Simulation summary

rev-vdW-DF2 gives SiH₄(ads) on Si-terminated t-WSi₂(112) with preadsorbed Si (7.2 nm⁻²) (cell cross-section 1.24 nm^2) a longest Si–H bond in the adsorbed species of 1.50 angstrom.
rev-vdW-DF2 predicts that SiH₄ adsorbed on (111)-oriented, Ni/Si-terminated NiSi after prior adsorption of 8.6 CO per nm² (cell cross-section 1.16 nm^2) (remark: the surface itself rearranges) has a longest Si–H bond in the adsorbed species of 1.50 angstrom.
rev-vdW-DF2 gives SiH₃Cl adsorbed on an IrSi(011) slab (axes b < a < c), Si-terminated and precovered with 8.9 Cl per nm² (cell cross-section 1.57 nm^2) a longest Si–H bond in the adsorbed species of 1.49 angstrom and a d(Si–Cl) in the adsorbate of 2.08 angstrom.
rev-vdW-DF2 predicts that Si₂H₆* on (CH₃)₃CN-precovered Mo(321), 3.0 (CH₃)₃CN nm⁻² (cell cross-section 1.67 nm^2) (remark: an adsorbed state may be short-lived; only a state on top of the layer, and a chemisorbed one may have been missed; it may split as it lands; the layer has a lower arrangement that the search missed) has a longest Si–H bond in the adsorbed species of 1.50 angstrom and a Si-Si bond length of the adsorbed species of 2.35 angstrom.
rev-vdW-DF2 predicts that Si₃H₈/NiSi₂(111) (Si termination, CO precoverage 7.8 nm⁻²) (cell cross-section 1.15 nm^2) (remark: the surface itself rearranges; the layer rearranges into a lower form than its reference; an adsorbed state may be short-lived; the layer has a lower arrangement that the search missed; the layer is metastable) has a longest Si–H bond in the adsorbed species of 1.51 angstrom and a Si-Si bond length of the adsorbed species of 2.35 angstrom.